DFT results

free-standing (101) slab of polar orthorhombic (Pca21) ZrO2 with 8 cation layers, polar axis c, at +1.5% biaxial strain, with 1 × (OH⁻ added on the positive face and H⁺ added on the negative face) per 38 Å² cell; r2SCAN on r2SCAN+rVV10 geometries (remark: not checked against measurements; the bare film is only metastable); formation energy per pair of surface charges from the clean film and H2O (negative when energetically favoured): -2.941 eV